Simulation summary

Q: What does r2SCAN+rVV10 give for orthorhombic Bi2SiO4 (space group Ccce)?
A: The volume per atom is 15.8 Å^3/atom.

Q: What does DFT-r2SCAN give for triclinic Al2InBeAsSe3S (space group P1)?
A: The volume per atom is 23.3 Å^3/atom.

Q: What does r2SCAN+rVV10 give for orthorhombic Ag2CdO4C (space group Pmma)?
A: The theoretical energy band gap is 0.76 eV.

Q: What does DFT-r2SCAN give for the (101) face of orthorhombic tin tungstate (SnWO4) (space group Pnma)?
A: The γ_surf is 0.12 J/m².

Task: estimate the HSE06+D3 result for tetragonal ZnCd2MgGe4N8 (space group P-4).
Answer: theoretical energy band gap 2.91 eV

Q: What does r2SCANh give for triclinic PdGe11O24 (space group P-1)?
A: The theoretical energy band gap is 3.01 eV.

Task: estimate the DFT-r2SCAN result for Dy6Ni16Be7 (space group Fm-3m) (remark: 4f moments left out).
Answer: net magnetization 0.00 μ_B/atom

Q: What does r2SCAN+rVV10 give for the (110) face of orthorhombic lanthanum gallium selenide (La3GaSe6) (space group Cmc21)?
A: The ionization potential (IP) is 4.96 eV.